Sn2PtSc2 (C2/m); r²SCAN; density of states at the Fermi level 0.67 per eV per atom
PdFeAs6 (C2/m); r²SCAN; calculated E_gap 0.00 eV